Relaxed structures from a DFT study of Ru at the coincidence interface of Mo(110) with N-terminated WC-type TaN(0001)

They can include metastable forms and reference structures, such as a clean host or a free molecule. Learned potentials proposed many of the starting structures, and made any amorphous part.

A slab (Mo88N56RuTa42), relaxed in r2SCAN with the first 43 atoms held:
187
Lattice="0 7.7175 0 -13.6428 0 0 0 0 34.03" pbc="T T F"
Ta -7.311 0.34 13.397
Ta -13.247 1.516 13.412
Ta -2.503 2.002 13.376
Ta -5.38 2.527 13.371
Ta -8.296 3.112 13.43
Ta -0.578 4.255 13.393
Ta -3.467 4.739 13.373
Ta -6.343 5.292 13.394
Ta -12.262 6.477 13.447
Ta -1.54 6.986 13.381
Ta -4.421 7.488 13.366
Ta -10.272 0.92 13.471
Ta -11.268 3.704 13.487
Ta -9.288 5.874 13.455
N -6.949 1.996 14.668
N -7.91 4.771 14.691
N -5.987 6.945 14.685
N -8.869 7.511 14.684
N -12.034 0.483 14.808
N -1.248 0.929 14.797
N -4.09 1.382 14.767
N -9.873 2.564 14.752
N -13.005 3.226 14.801
N -2.207 3.646 14.785
N -5.044 4.138 14.751
N -0.305 5.943 14.792
N -3.147 6.373 14.777
N -10.993 5.407 14.867
Mo -2.553 1.939 16.229
Mo -5.4 2.187 16.242
Mo -0.736 4.326 16.245
Mo -3.5 4.634 16.224
Mo -1.613 6.983 16.233
Mo -4.436 7.294 16.222
Mo -13.432 1.659 16.27
Mo -9.119 4.539 16.331
Mo -6.352 4.677 16.347
Mo -12.505 6.724 16.314
Mo -10.798 1.793 16.408
Mo -8.129 2.03 16.39
Mo -9.86 7.12 16.394
Mo -7.203 7.239 16.376
Mo -11.783 4.179 16.456
N -1.131 0.95 6.517
N -4.056 1.507 6.498
N -6.983 2.056 6.526
N -12.826 3.148 6.546
N -2.105 3.709 6.507
N -5.031 4.264 6.503
N -7.957 4.809 6.542
N -0.158 5.908 6.531
N -3.08 6.467 6.499
N -6.008 7.019 6.512
N -11.853 0.388 6.557
N -9.905 2.596 6.564
N -10.879 5.349 6.565
N -8.932 7.561 6.554
Ta -2.457 2.037 7.529
Ta -5.387 2.59 7.528
Ta -3.433 4.795 7.524
Ta -6.365 5.345 7.542
Ta -1.482 6.996 7.541
Ta -4.41 7.552 7.521
Ta -7.344 0.38 7.556
Ta -10.271 0.921 7.597
Ta -13.181 1.476 7.572
Ta -8.321 3.133 7.576
Ta -11.241 3.676 7.599
Ta -0.509 4.236 7.557
Ta -9.297 5.885 7.591
Ta -12.211 6.433 7.587
N -1.173 0.915 9.124
N -4.11 1.458 9.104
N -7.05 2.009 9.132
N -2.151 3.668 9.113
N -5.091 4.213 9.109
N -8.026 4.767 9.15
N -0.197 5.879 9.139
N -3.129 6.421 9.105
N -6.071 6.968 9.118
N -11.9 0.367 9.166
N -9.968 2.568 9.173
N -12.867 3.125 9.156
N -10.934 5.325 9.175
N -8.999 7.526 9.162
Ta -7.361 0.352 10.521
Ta -13.203 1.473 10.536
Ta -2.483 2.011 10.493
Ta -5.409 2.554 10.493
Ta -8.336 3.112 10.542
Ta -0.533 4.226 10.519
Ta -3.458 4.762 10.489
Ta -6.385 5.311 10.509
Ta -1.508 6.977 10.504
Ta -4.433 7.515 10.487
Ta -10.284 0.916 10.566
Ta -11.256 3.676 10.572
Ta -9.31 5.872 10.558
Ta -12.229 6.434 10.555
N -4.101 1.441 11.929
N -2.164 3.663 11.944
N -5.073 4.197 11.937
N -3.132 6.407 11.933
N -6.044 6.954 11.939
N -11.914 0.385 12.007
N -1.191 0.92 11.956
N -7.023 2.002 11.95
N -9.959 2.572 12.016
N -12.885 3.145 11.994
N -8.001 4.765 11.974
N -10.94 5.336 12.027
N -0.218 5.893 11.973
N -8.982 7.523 11.99
Mo -0.846 0.586 18.502
Mo -6.305 0.712 18.494
Mo -3.576 0.688 18.475
Mo -1.767 3.2 18.495
Mo -7.241 3.282 18.495
Mo -4.483 3.28 18.48
Mo -13.59 5.702 18.544
Mo -8.166 5.827 18.525
Mo -2.665 5.806 18.477
Mo -5.401 5.855 18.478
Mo -11.803 0.551 18.596
Mo -9.061 0.66 18.605
Mo -12.706 3.114 18.621
Mo -9.974 3.194 18.623
Mo -10.877 5.729 18.613
Mo -5.417 1.984 20.739
Mo -2.689 1.955 20.735
Mo -3.603 4.542 20.731
Mo -4.5 7.123 20.732
Mo -1.785 7.086 20.744
Mo -13.617 1.923 20.777
Mo -10.865 1.916 20.82
Mo -8.129 1.942 20.784
Mo -11.797 4.484 20.807
Mo -9.035 4.501 20.796
Mo -6.316 4.549 20.758
Mo -0.881 4.512 20.762
Mo -12.7 7.063 20.789
Mo -9.953 7.06 20.799
Mo -7.217 7.102 20.772
Mo -3.604 0.649 22.95
Mo -11.788 0.638 23.012
Mo -0.879 0.644 22.983
Mo -9.039 0.652 23.012
Mo -6.316 0.664 22.973
Mo -12.701 3.213 23.006
Mo -9.966 3.218 23.002
Mo -7.221 3.247 23.008
Mo -4.508 3.226 22.972
Mo -1.8 3.22 22.984
Mo -13.617 5.787 22.996
Mo -10.864 5.791 23.02
Mo -8.138 5.805 23.019
Mo -5.432 5.79 22.991
Mo -2.699 5.795 22.971
Mo -13.611 1.937 25.244
Mo -8.141 1.934 25.175
Mo -2.689 1.941 25.194
Mo -5.424 1.972 25.197
Mo -11.786 4.503 25.248
Mo -9.026 4.468 25.233
Mo -3.628 4.54 25.23
Mo -0.88 4.507 25.232
Mo -12.698 7.074 25.248
Mo -9.961 7.054 25.236
Mo -4.5 7.096 25.176
Mo -1.792 7.096 25.236
Mo -10.861 1.912 25.268
Mo -6.325 4.519 25.272
Mo -7.159 7.097 25.259
Mo -8.994 0.57 27.349
Mo -3.702 0.653 27.326
Mo -0.9 0.665 27.349
Mo -9.95 3.18 27.313
Mo -4.399 3.238 27.308
Mo -1.825 3.219 27.34
Ru -8.315 5.748 27.28
Mo -2.717 5.84 27.31
Mo -11.793 0.598 27.363
Mo -12.67 3.235 27.358
Mo -13.639 5.767 27.363
Mo -10.909 5.776 27.366
Mo -6.746 1.639 27.516
Mo -5.949 7.051 27.559

A slab (Mo88N56RuTa42), relaxed in r2SCAN with the first 43 atoms held:
187
Lattice="0 7.7175 0 -13.6428 0 0 0 0 34.03" pbc="T T F"
Ta -7.311 0.34 13.397
Ta -13.247 1.516 13.412
Ta -2.503 2.002 13.376
Ta -5.38 2.527 13.371
Ta -8.296 3.112 13.43
Ta -0.578 4.255 13.393
Ta -3.467 4.739 13.373
Ta -6.343 5.292 13.394
Ta -12.262 6.477 13.447
Ta -1.54 6.986 13.381
Ta -4.421 7.488 13.366
Ta -10.272 0.92 13.471
Ta -11.268 3.704 13.487
Ta -9.288 5.874 13.455
N -6.949 1.996 14.668
N -7.91 4.771 14.691
N -5.987 6.945 14.685
N -8.869 7.511 14.684
N -12.034 0.483 14.808
N -1.248 0.929 14.797
N -4.09 1.382 14.767
N -9.873 2.564 14.752
N -13.005 3.226 14.801
N -2.207 3.646 14.785
N -5.044 4.138 14.751
N -0.305 5.943 14.792
N -3.147 6.373 14.777
N -10.993 5.407 14.867
Mo -2.553 1.939 16.229
Mo -5.4 2.187 16.242
Mo -0.736 4.326 16.245
Mo -3.5 4.634 16.224
Mo -1.613 6.983 16.233
Mo -4.436 7.294 16.222
Mo -13.432 1.659 16.27
Mo -9.119 4.539 16.331
Mo -6.352 4.677 16.347
Mo -12.505 6.724 16.314
Mo -10.798 1.793 16.408
Mo -8.129 2.03 16.39
Mo -9.86 7.12 16.394
Mo -7.203 7.239 16.376
Mo -11.783 4.179 16.456
N -1.129 0.95 6.517
N -4.053 1.507 6.497
N -6.98 2.057 6.526
N -12.824 3.148 6.546
N -2.103 3.709 6.506
N -5.029 4.264 6.503
N -7.954 4.81 6.542
N -0.155 5.908 6.531
N -3.077 6.467 6.499
N -6.005 7.02 6.512
N -11.851 0.389 6.556
N -9.903 2.597 6.564
N -10.877 5.35 6.565
N -8.929 7.562 6.554
Ta -2.456 2.038 7.529
Ta -5.387 2.59 7.528
Ta -3.432 4.795 7.523
Ta -6.365 5.345 7.542
Ta -1.482 6.996 7.541
Ta -4.409 7.552 7.521
Ta -7.343 0.381 7.556
Ta -10.27 0.921 7.597
Ta -13.18 1.476 7.572
Ta -8.32 3.134 7.576
Ta -11.241 3.676 7.599
Ta -0.508 4.237 7.557
Ta -9.296 5.886 7.591
Ta -12.21 6.434 7.587
N -1.173 0.915 9.124
N -4.11 1.458 9.104
N -7.051 2.009 9.132
N -2.151 3.668 9.113
N -5.091 4.213 9.109
N -8.026 4.767 9.15
N -0.198 5.879 9.139
N -3.129 6.421 9.105
N -6.072 6.968 9.118
N -11.9 0.367 9.166
N -9.968 2.568 9.173
N -12.867 3.125 9.156
N -10.934 5.325 9.175
N -8.999 7.526 9.162
Ta -7.361 0.352 10.521
Ta -13.203 1.473 10.535
Ta -2.483 2.011 10.493
Ta -5.409 2.554 10.493
Ta -8.336 3.112 10.542
Ta -0.534 4.226 10.519
Ta -3.458 4.762 10.489
Ta -6.385 5.311 10.509
Ta -1.508 6.977 10.504
Ta -4.433 7.515 10.487
Ta -10.284 0.916 10.566
Ta -11.256 3.676 10.572
Ta -9.31 5.872 10.558
Ta -12.229 6.434 10.555
N -4.101 1.441 11.929
N -2.164 3.663 11.943
N -5.073 4.197 11.937
N -3.132 6.407 11.933
N -6.044 6.954 11.939
N -11.914 0.385 12.007
N -1.191 0.92 11.956
N -7.022 2.002 11.95
N -9.959 2.572 12.016
N -12.886 3.145 11.994
N -8.001 4.765 11.974
N -10.94 5.336 12.027
N -0.218 5.893 11.973
N -8.982 7.523 11.99
Mo -0.844 0.584 18.501
Mo -6.303 0.712 18.494
Mo -3.575 0.686 18.474
Mo -1.766 3.197 18.497
Mo -7.237 3.282 18.495
Mo -4.482 3.278 18.48
Mo -13.588 5.702 18.545
Mo -8.164 5.826 18.525
Mo -2.663 5.804 18.476
Mo -5.397 5.853 18.478
Mo -11.801 0.551 18.597
Mo -9.059 0.66 18.607
Mo -12.704 3.113 18.619
Mo -9.971 3.194 18.625
Mo -10.876 5.727 18.611
Mo -5.412 1.979 20.744
Mo -2.685 1.954 20.732
Mo -3.598 4.538 20.73
Mo -4.496 7.119 20.729
Mo -1.786 7.087 20.747
Mo -13.614 1.922 20.778
Mo -10.866 1.916 20.817
Mo -8.124 1.938 20.787
Mo -11.793 4.484 20.811
Mo -9.03 4.497 20.798
Mo -6.315 4.544 20.757
Mo -0.877 4.509 20.759
Mo -12.698 7.061 20.787
Mo -9.95 7.061 20.802
Mo -7.212 7.097 20.767
Mo -11.789 0.643 23.006
Mo -6.321 0.644 22.974
Mo -3.605 0.649 22.964
Mo -0.88 0.649 22.989
Mo -9.042 0.653 22.999
Mo -12.698 3.218 23.005
Mo -9.955 3.221 23.014
Mo -7.209 3.236 23.02
Mo -4.504 3.216 22.978
Mo -1.798 3.219 22.986
Mo -13.614 5.793 22.997
Mo -10.862 5.792 23.018
Mo -8.133 5.798 23.012
Mo -5.421 5.779 22.98
Mo -2.688 5.796 22.956
Mo -4.493 7.081 25.149
Mo -13.607 1.94 25.243
Mo -8.14 1.917 25.199
Mo -5.472 1.917 25.247
Mo -2.69 1.963 25.208
Mo -11.78 4.511 25.248
Mo -3.62 4.547 25.204
Mo -0.873 4.515 25.235
Mo -7.206 7.043 25.213
Mo -12.695 7.079 25.249
Mo -9.962 7.075 25.223
Mo -1.794 7.102 25.246
Mo -10.863 1.919 25.259
Mo -9.017 4.478 25.261
Mo -6.302 4.496 25.27
Mo -8.95 0.628 27.339
Mo -3.656 0.712 27.335
Mo -9.949 3.172 27.327
Ru -4.334 3.264 27.264
Mo -8.246 5.76 27.323
Mo -2.721 5.833 27.299
Mo -11.768 0.634 27.359
Mo -0.872 0.699 27.356
Mo -1.755 3.238 27.353
Mo -12.671 3.251 27.369
Mo -10.84 5.792 27.352
Mo 0.001 5.783 27.355
Mo -5.874 7.325 27.514
Mo -6.676 1.918 27.555

A slab (Mo88N56RuTa42), relaxed in r2SCAN with the first 43 atoms held:
187
Lattice="0 7.7175 0 -13.6428 0 0 0 0 34.03" pbc="T T F"
Ta -7.311 0.34 13.397
Ta -13.247 1.516 13.412
Ta -2.503 2.002 13.376
Ta -5.38 2.527 13.371
Ta -8.296 3.112 13.43
Ta -0.578 4.255 13.393
Ta -3.467 4.739 13.373
Ta -6.343 5.292 13.394
Ta -12.262 6.477 13.447
Ta -1.54 6.986 13.381
Ta -4.421 7.488 13.366
Ta -10.272 0.92 13.471
Ta -11.268 3.704 13.487
Ta -9.288 5.874 13.455
N -6.949 1.996 14.668
N -7.91 4.771 14.691
N -5.987 6.945 14.685
N -8.869 7.511 14.684
N -12.034 0.483 14.808
N -1.248 0.929 14.797
N -4.09 1.382 14.767
N -9.873 2.564 14.752
N -13.005 3.226 14.801
N -2.207 3.646 14.785
N -5.044 4.138 14.751
N -0.305 5.943 14.792
N -3.147 6.373 14.777
N -10.993 5.407 14.867
Mo -2.553 1.939 16.229
Mo -5.4 2.187 16.242
Mo -0.736 4.326 16.245
Mo -3.5 4.634 16.224
Mo -1.613 6.983 16.233
Mo -4.436 7.294 16.222
Mo -13.432 1.659 16.27
Mo -9.119 4.539 16.331
Mo -6.352 4.677 16.347
Mo -12.505 6.724 16.314
Mo -10.798 1.793 16.408
Mo -8.129 2.03 16.39
Mo -9.86 7.12 16.394
Mo -7.203 7.239 16.376
Mo -11.783 4.179 16.456
N -1.133 0.949 6.517
N -4.057 1.506 6.498
N -6.985 2.056 6.526
N -12.828 3.148 6.546
N -2.107 3.708 6.507
N -5.033 4.263 6.503
N -7.959 4.809 6.542
N -0.159 5.907 6.531
N -3.082 6.466 6.499
N -6.01 7.018 6.512
N -11.855 0.388 6.556
N -9.907 2.595 6.564
N -10.881 5.349 6.565
N -8.934 7.56 6.554
Ta -2.458 2.037 7.529
Ta -5.388 2.589 7.528
Ta -3.434 4.795 7.524
Ta -6.366 5.344 7.542
Ta -1.483 6.996 7.541
Ta -4.411 7.551 7.521
Ta -7.345 0.38 7.556
Ta -10.271 0.921 7.597
Ta -13.182 1.475 7.572
Ta -8.322 3.133 7.576
Ta -11.242 3.676 7.599
Ta -0.51 4.236 7.556
Ta -9.297 5.885 7.591
Ta -12.212 6.433 7.587
N -1.174 0.915 9.124
N -4.11 1.458 9.103
N -7.051 2.009 9.132
N -2.152 3.668 9.113
N -5.092 4.213 9.109
N -8.026 4.767 9.15
N -0.198 5.878 9.139
N -3.13 6.421 9.105
N -6.072 6.968 9.118
N -11.901 0.366 9.166
N -9.969 2.568 9.173
N -12.868 3.125 9.156
N -10.935 5.324 9.175
N -9 7.525 9.162
Ta -7.361 0.352 10.521
Ta -13.203 1.472 10.536
Ta -2.483 2.011 10.494
Ta -5.409 2.554 10.493
Ta -8.336 3.112 10.542
Ta -0.534 4.226 10.519
Ta -3.458 4.762 10.489
Ta -6.385 5.311 10.509
Ta -1.508 6.977 10.504
Ta -4.433 7.515 10.487
Ta -10.284 0.915 10.566
Ta -11.256 3.675 10.572
Ta -9.31 5.872 10.558
Ta -12.229 6.433 10.555
N -4.101 1.441 11.929
N -2.164 3.663 11.944
N -5.074 4.197 11.937
N -3.132 6.407 11.933
N -6.044 6.954 11.939
N -11.914 0.385 12.007
N -1.191 0.92 11.956
N -7.023 2.002 11.95
N -9.959 2.572 12.016
N -12.886 3.145 11.994
N -8.001 4.765 11.974
N -10.94 5.335 12.027
N -0.218 5.893 11.973
N -8.982 7.523 11.99
Mo -0.846 0.584 18.501
Mo -6.303 0.712 18.498
Mo -3.576 0.691 18.473
Mo -1.766 3.198 18.494
Mo -7.241 3.28 18.496
Mo -4.483 3.28 18.482
Mo -13.589 5.703 18.545
Mo -8.167 5.827 18.528
Mo -2.667 5.807 18.479
Mo -5.398 5.855 18.479
Mo -11.799 0.552 18.597
Mo -9.06 0.66 18.606
Mo -12.708 3.113 18.619
Mo -9.973 3.193 18.624
Mo -10.878 5.728 18.61
Mo -2.69 1.95 20.73
Mo -5.414 1.978 20.741
Mo -3.602 4.538 20.725
Mo -4.503 7.118 20.742
Mo -1.792 7.089 20.745
Mo -13.614 1.924 20.772
Mo -10.868 1.918 20.816
Mo -8.126 1.941 20.787
Mo -11.79 4.489 20.813
Mo -9.031 4.5 20.799
Mo -6.316 4.548 20.753
Mo -0.886 4.509 20.762
Mo -12.702 7.06 20.786
Mo -9.948 7.067 20.806
Mo -7.216 7.098 20.764
Mo -11.791 0.639 23.004
Mo -9.04 0.643 23.011
Mo -6.325 0.649 22.997
Mo -3.615 0.643 22.986
Mo -0.885 0.643 22.987
Mo -12.704 3.216 23
Mo -9.957 3.214 23.021
Mo -7.224 3.226 23.016
Mo -4.512 3.224 22.968
Mo -1.797 3.225 22.966
Mo -13.619 5.792 22.995
Mo -10.875 5.785 23.014
Mo -8.138 5.792 23.013
Mo -5.422 5.793 22.977
Mo -2.701 5.798 22.973
Mo -13.611 1.928 25.228
Mo -10.879 1.929 25.242
Mo -8.137 1.929 25.245
Mo -5.403 1.936 25.228
Mo -2.677 1.963 25.189
Mo -3.625 4.532 25.237
Mo -0.88 4.507 25.218
Mo -4.53 7.047 25.229
Mo -12.704 7.072 25.245
Mo -9.967 7.082 25.234
Mo -1.795 7.084 25.229
Mo -11.791 4.504 25.25
Mo -9.047 4.507 25.257
Mo -6.307 4.499 25.251
Mo -7.206 7.065 25.256
Ru -3.604 0.688 27.183
Mo -6.326 0.672 27.328
Mo -7.209 3.137 27.327
Mo -4.504 3.219 27.325
Mo -1.809 3.203 27.323
Mo -8.237 5.8 27.343
Mo -2.643 5.779 27.338
Mo -11.799 0.612 27.363
Mo -9.063 0.627 27.368
Mo -0.847 0.67 27.352
Mo -12.724 3.243 27.354
Mo -9.973 3.161 27.363
Mo -10.842 5.773 27.369
Mo -0.031 5.794 27.359

A slab (Mo89N56RuTa42), relaxed in r2SCAN with the first 43 atoms held:
188
Lattice="0 7.7175 0 -13.6428 0 0 0 0 34.03" pbc="T T F"
Ta -7.311 0.34 13.397
Ta -13.247 1.516 13.412
Ta -2.503 2.002 13.376
Ta -5.38 2.527 13.371
Ta -8.296 3.112 13.43
Ta -0.578 4.255 13.393
Ta -3.467 4.739 13.373
Ta -6.343 5.292 13.394
Ta -12.262 6.477 13.447
Ta -1.54 6.986 13.381
Ta -4.421 7.488 13.366
Ta -10.272 0.92 13.471
Ta -11.268 3.704 13.487
Ta -9.288 5.874 13.455
N -6.949 1.996 14.668
N -7.91 4.771 14.691
N -5.987 6.945 14.685
N -8.869 7.511 14.684
N -12.034 0.483 14.808
N -1.248 0.929 14.797
N -4.09 1.382 14.767
N -9.873 2.564 14.752
N -13.005 3.226 14.801
N -2.207 3.646 14.785
N -5.044 4.138 14.751
N -0.305 5.943 14.792
N -3.147 6.373 14.777
N -10.993 5.407 14.867
Mo -2.553 1.939 16.229
Mo -5.4 2.187 16.242
Mo -0.736 4.326 16.245
Mo -3.5 4.634 16.224
Mo -1.613 6.983 16.233
Mo -4.436 7.294 16.222
Mo -13.432 1.659 16.27
Mo -9.119 4.539 16.331
Mo -6.352 4.677 16.347
Mo -12.505 6.724 16.314
Mo -10.798 1.793 16.408
Mo -8.129 2.03 16.39
Mo -9.86 7.12 16.394
Mo -7.203 7.239 16.376
Mo -11.783 4.179 16.456
Ru -11.531 2.04 5.556
N -11.866 0.365 6.476
N -1.123 0.948 6.507
N -4.079 1.493 6.501
N -7.013 2.02 6.506
N -9.911 2.596 6.485
N -12.851 3.146 6.475
N -2.12 3.681 6.484
N -5.028 4.26 6.515
N -8 4.814 6.518
N -10.888 5.328 6.525
N -0.159 5.913 6.493
N -3.104 6.478 6.504
N -6.036 7.003 6.512
N -8.979 7.568 6.533
Ta -7.366 0.373 7.526
Ta -2.449 2.03 7.5
Ta -5.415 2.601 7.536
Ta -3.407 4.795 7.526
Ta -9.316 5.888 7.539
Ta -1.469 6.98 7.529
Ta -4.429 7.545 7.511
Ta -8.286 3.144 7.573
Ta -0.53 4.266 7.565
Ta -6.38 5.309 7.555
Ta -12.21 6.391 7.569
Ta -10.27 0.929 7.683
Ta -13.182 1.471 7.653
Ta -11.263 3.69 7.688
N -1.175 0.912 9.122
N -4.11 1.458 9.097
N -7.045 2.022 9.127
N -2.143 3.676 9.107
N -5.093 4.211 9.116
N -8.012 4.758 9.144
N -0.197 5.872 9.136
N -3.126 6.416 9.108
N -6.067 6.965 9.11
N -11.896 0.38 9.159
N -9.974 2.569 9.171
N -12.862 3.121 9.155
N -10.94 5.333 9.181
N -8.992 7.53 9.164
Ta -7.357 0.353 10.514
Ta -13.206 1.472 10.545
Ta -2.485 2.011 10.487
Ta -5.408 2.553 10.494
Ta -8.334 3.113 10.538
Ta -0.534 4.225 10.518
Ta -3.46 4.761 10.489
Ta -6.384 5.311 10.51
Ta -9.307 5.872 10.549
Ta -12.23 6.437 10.549
Ta -1.51 6.976 10.501
Ta -4.432 7.515 10.483
Ta -10.28 0.915 10.576
Ta -11.255 3.679 10.582
N -4.1 1.44 11.928
N -7.023 2.001 11.948
N -2.165 3.661 11.941
N -5.074 4.196 11.938
N -3.132 6.407 11.932
N -6.043 6.955 11.938
N -11.914 0.385 12.008
N -1.195 0.919 11.956
N -9.958 2.573 12.019
N -12.886 3.146 11.997
N -8.002 4.766 11.971
N -10.939 5.339 12.026
N -0.217 5.894 11.97
N -8.978 7.521 11.988
Mo -0.848 0.586 18.5
Mo -6.306 0.712 18.495
Mo -3.576 0.688 18.474
Mo -1.767 3.199 18.495
Mo -7.241 3.283 18.494
Mo -4.484 3.28 18.48
Mo -13.59 5.703 18.544
Mo -8.166 5.828 18.525
Mo -2.666 5.805 18.477
Mo -5.401 5.855 18.477
Mo -11.804 0.551 18.596
Mo -9.062 0.661 18.605
Mo -12.707 3.113 18.619
Mo -9.974 3.195 18.625
Mo -10.879 5.729 18.612
Mo -5.418 1.982 20.74
Mo -2.69 1.954 20.735
Mo -3.603 4.541 20.729
Mo -4.502 7.121 20.733
Mo -1.788 7.086 20.745
Mo -13.619 1.924 20.777
Mo -10.87 1.918 20.818
Mo -8.13 1.941 20.788
Mo -11.798 4.487 20.811
Mo -9.037 4.5 20.796
Mo -6.319 4.547 20.76
Mo -0.883 4.51 20.762
Mo -12.703 7.063 20.787
Mo -9.955 7.063 20.802
Mo -7.218 7.101 20.769
Mo -11.795 0.642 23.009
Mo -3.607 0.647 22.954
Mo -0.883 0.646 22.985
Mo -9.047 0.656 23.005
Mo -6.323 0.655 22.98
Mo -12.704 3.216 23.008
Mo -9.968 3.223 23.009
Mo -7.223 3.242 23.009
Mo -4.51 3.219 22.973
Mo -1.801 3.221 22.983
Mo -13.621 5.791 22.999
Mo -10.87 5.792 23.018
Mo -8.141 5.807 23.014
Mo -5.429 5.787 22.982
Mo -2.697 5.794 22.965
Mo -13.615 1.938 25.245
Mo -8.15 1.924 25.179
Mo -5.438 1.953 25.212
Mo -2.695 1.953 25.199
Mo -11.792 4.503 25.249
Mo -3.627 4.539 25.223
Mo -0.882 4.513 25.234
Mo -9.968 7.06 25.23
Mo -7.201 7.069 25.236
Mo -4.499 7.092 25.157
Mo -1.8 7.105 25.241
Mo -10.868 1.909 25.264
Mo -9.031 4.479 25.253
Mo -6.32 4.511 25.267
Mo -12.705 7.076 25.251
Mo -3.691 0.709 27.341
Mo -9.96 3.152 27.327
Mo -1.817 3.234 27.34
Mo -4.417 3.287 27.314
Mo -8.254 5.703 27.337
Mo -2.721 5.857 27.312
Mo -11.79 0.615 27.365
Mo -8.984 0.563 27.36
Mo -0.895 0.679 27.356
Mo -12.677 3.236 27.362
Mo -10.867 5.774 27.355
Mo -0.008 5.779 27.357
Mo -6.76 1.775 27.519
Mo -5.888 7.171 27.527
